Calculated properties

* two-step (AB) thermal ALD of Ir on single-crystal Ir(111), A = Ir(CH2CHCH2)(CO)3, B = H2, doses: 10 Pa for 2 s then 100 Pa for 10 s, with 5 s purges: a mean-field microkinetic model on r2SCAN+rVV10//rev-vdW-DF2 (worse than guessing on published processes) (remark: this model missed its lab check; the model has no sink for the precursor's carbon, so any that stays limits growth; no sign that the precursor is stable; near this end, growth that counts as self-limited may still rise with the dose) highest temperature of the ALD window (scanned from 50 to 400 °C) 300 °C
* Ni deposited on Ni(111) by thermal ALD, precursor Ni(Me-amd)2, first co-reactant O2, second co-reactant NH3, doses: 10 Pa for 2 s then 100 Pa for 10 s then 100 Pa for 10 s, with 5 s purges, Me-amd: N,N'-dimethylacetamidinate: a mean-field microkinetic model on rev-vdW-DF2 (worse than guessing on published processes) (remark: this model missed its lab check; may miss an oxide, with no Hubbard U; the model has no sink for the precursor's carbon, so any that stays limits growth; no sign that the precursor is stable; saturation is unsure, as dense layers rebuild the surface; the precursor may go on decomposing, so the real window may end far lower; the film may be impure) highest temperature of the ALD window (scanned from 50 to 400 °C) 400 °C
* thermal ALD of Rh on Rh(100) with a Rh(MeCp)(chd) half-cycle then a H2 half-cycle, doses: 10 Pa for 2 s then 100 Pa for 10 s, with 5 s purges, chd: 1,3-cyclohexadiene: a mean-field microkinetic model on rev-vdW-DF2 (worse than guessing on published processes) (remark: this model missed its lab check; the model has no sink for the precursor's carbon, so any that stays limits growth; no sign that the precursor is stable; rests on which adsorbates are assumed to crowd each other; the precursor may go on decomposing, so the real window may end far lower; the film may be impure) highest temperature of the ALD window (scanned from 50 to 400 °C) 400 °C
* thermal ALD of copper on Cu(111) from Cu(hexafluoroacetylacetonate)(1,5-cyclooctadiene) with H2 as co-reactant, doses: 10 Pa for 2 s then 100 Pa for 10 s, with 5 s purges, cod: 1,5-cyclooctadiene, hfac: hexafluoroacetylacetonate: a mean-field microkinetic model on rev-vdW-DF2 (worse than guessing on published processes) (remark: this model missed its lab check; the precursor already loosens a ligand as it lands; the model has no sink for the precursor's carbon, so any that stays limits growth; no sign that the precursor is stable; the precursor may go on decomposing, so the real window may end far lower; the window has gaps) highest temperature of the ALD window (scanned from 50 to 400 °C) 400 °C
* thermal atomic layer deposition of ruthenium on Ru(10-11) with ruthenium acetylacetonate (Ru(acac)3) followed by O2 and then H2, doses: 10 Pa for 2 s then 100 Pa for 10 s then 100 Pa for 10 s, with 5 s purges, acac: acetylacetonate: a mean-field microkinetic model on r2SCAN+rVV10//rev-vdW-DF2 (worse than guessing on published processes) (remark: this model missed its lab check; the precursor already loosens a ligand as it lands; the model has no sink for the precursor's carbon, so any that stays limits growth; no sign that the precursor is stable; saturation is unsure, as dense layers rebuild the surface) highest temperature of the ALD window (scanned from 50 to 400 °C) 400 °C